A (001) slab of ScSiTi (P4/nmm) (film thickness 7.2 Å) was studied in PBEsol, where its surface energy equals 1.12 J/m2. The (100) surface of Pb2Sn2SeTe3 (C2/m) (21.8 Å film) was studied in HSE06 (remark: doubtful: it includes the strain energy of another functional's geometry), where its surface energy equals 0.33 J/m2.